Task: estimate the DFT-r2SCAN result for Mg₂NiAu [#123].
Answer: distance between the nearest magnesium and nickel atoms 2.66 Å and distance between the nearest magnesium and gold atoms 2.80 Å

Task: estimate the r²SCAN+rVV10 result for PbO [#31].
Answer: distance between the nearest lead and oxygen atoms 2.22 Å

Q: What does DFT-r2SCAN give for SrPd2As2 [I4/mmm]?
A: The nearest-neighbour As–As distance is 2.54 Å, the distance between the nearest palladium and arsenic atoms is 2.55 Å and the distance between the nearest strontium and arsenic atoms is 3.36 Å.

Q: What does DFT-r2SCAN give for ZrTiCuGa [#216]?
A: The distance between the nearest titanium and copper atoms is 2.78 Å, the distance between the nearest zirconium and copper atoms is 2.78 Å and the distance between the nearest zirconium and gallium atoms is 2.78 Å.

Task: estimate the r²SCAN+U result for NiPtO4 [Cmmm].
Answer: distance between the nearest platinum and oxygen atoms 1.91 Å and distance between the nearest nickel and oxygen atoms 1.96 Å

Task: estimate the r²SCAN+U result for Cu₂FeO₂(BO₃) [#1].
Answer: distance between the nearest boron and oxygen atoms 1.36 Å, distance between the nearest copper and oxygen atoms 1.87 Å and distance between the nearest iron and oxygen atoms 1.91 Å

Task: estimate the r²SCAN+U result for Rb₂NiPd₂O₆ [#12].
Answer: distance between the nearest palladium and oxygen atoms 2.03 Å, distance between the nearest nickel and oxygen atoms 2.08 Å and distance between the nearest rubidium and oxygen atoms 2.79 Å

Q: What does r²SCAN+rVV10 give for C10H13NO3 [P-1]?
A: The distance between the nearest hydrogen and nitrogen atoms is 1.02 Å, the distance between the nearest carbon and hydrogen atoms is 1.09 Å, the distance between the nearest carbon and oxygen atoms is 1.22 Å, the distance between the nearest carbon and nitrogen atoms is 1.36 Å and the nearest-neighbour C–C distance is 1.40 Å.

Task: estimate the DFT-r2SCAN result for Ba₂PtSnO₆ [#166].
Answer: distance between the nearest platinum and oxygen atoms 2.01 Å, distance between the nearest tin and oxygen atoms 2.01 Å and distance between the nearest barium and oxygen atoms 2.88 Å

Task: estimate the r²SCAN+U result for Ni₃Mn₂V(PO₄)₆ [#146].
Answer: distance between the nearest phosphorus and oxygen atoms 1.49 Å, distance between the nearest vanadium and oxygen atoms 1.78 Å, distance between the nearest nickel and oxygen atoms 1.92 Å and distance between the nearest manganese and oxygen atoms 2.07 Å

Q: What does DFT-r2SCAN give for CsRb₂MnH₆ [#225]?
A: The distance between the nearest manganese and hydrogen atoms is 1.66 Å, the distance between the nearest cesium and hydrogen atoms is 2.80 Å and the distance between the nearest rubidium and hydrogen atoms is 3.20 Å.

Q: What does DFT-r2SCAN give for KCdAu₃(CN)₆ [#149]?
A: The distance between the nearest carbon and nitrogen atoms is 1.16 Å, the distance between the nearest gold and carbon atoms is 1.98 Å, the distance between the nearest cadmium and nitrogen atoms is 2.34 Å and the distance between the nearest potassium and nitrogen atoms is 2.86 Å.

Q: What does r²SCAN+rVV10 give for Cs₃Bi₂Br₆Cl₃ [#164]?
A: The distance between the nearest bismuth and bromine atoms is 2.73 Å, the distance between the nearest bismuth and chlorine atoms is 2.84 Å and the distance between the nearest cesium and chlorine atoms is 3.89 Å.

Q: What does DFT-r2SCAN give for MgCrIn₅ [#123]?
A: The distance between the nearest chromium and indium atoms is 2.87 Å, the nearest-neighbour In–In distance is 3.11 Å and the distance between the nearest magnesium and indium atoms is 3.15 Å.

Task: estimate the DFT-r2SCAN result for SrCa₂MgPd [#123].
Answer: distance between the nearest magnesium and palladium atoms 2.69 Å, distance between the nearest calcium and palladium atoms 2.80 Å and distance between the nearest strontium and calcium atoms 3.88 Å

Task: estimate the DFT-r2SCAN result for InRh₄Se₈ [#216].
Answer: distance between the nearest rhodium and selenium atoms 2.46 Å and distance between the nearest indium and selenium atoms 2.59 Å

Task: estimate the r²SCAN+rVV10 result for Y₅SbAs₄ [#87].
Answer: distance between the nearest yttrium and arsenic atoms 2.87 Å and distance between the nearest yttrium and antimony atoms 2.95 Å

Q: What does DFT-r2SCAN give for CaPtAl [#62]?
A: The distance between the nearest platinum and aluminum atoms is 2.57 Å and the distance between the nearest calcium and platinum atoms is 2.97 Å.

Q: What does r²SCAN+rVV10 give for C₁₅H₁₇N₃O₃S [#2]?
A: The distance between the nearest hydrogen and nitrogen atoms is 1.02 Å, the distance between the nearest carbon and hydrogen atoms is 1.08 Å, the distance between the nearest carbon and oxygen atoms is 1.21 Å, the distance between the nearest carbon and nitrogen atoms is 1.29 Å, the nearest-neighbour C–C distance is 1.37 Å and the distance between the nearest carbon and sulfur atoms is 1.68 Å.

Q: What does DFT-r2SCAN give for Cr3Ga [P4/mmm]?
A: The nearest-neighbour Cr–Cr distance is 2.60 Å and the distance between the nearest chromium and gallium atoms is 2.60 Å.

Q: What does r²SCAN+rVV10 give for Cs2MgU2S6 [C2/m]?
A: The distance between the nearest magnesium and sulfur atoms is 2.66 Å, the distance between the nearest uranium and sulfur atoms is 2.70 Å and the distance between the nearest cesium and sulfur atoms is 3.47 Å.

Q: What does DFT-r2SCAN give for Ti₈Zn₂C₃N₃ [#164]?
A: The distance between the nearest titanium and carbon atoms is 2.05 Å, the distance between the nearest titanium and nitrogen atoms is 2.07 Å and the distance between the nearest titanium and zinc atoms is 2.81 Å.

Q: What does r²SCAN+U give for HoMnO₃ [#62]?
A: The distance between the nearest manganese and oxygen atoms is 1.91 Å and the distance between the nearest holmium and oxygen atoms is 2.23 Å.

Q: What does DFT-r2SCAN give for Ba8InGa2 [Imm2]?
A: The distance between the nearest barium and gallium atoms is 3.43 Å and the distance between the nearest barium and indium atoms is 3.45 Å.